Calculated properties

According to r2SCAN, LaRuIrSi2 [I-4m2] has a mean atomic volume of 17.8 Å³ per atom.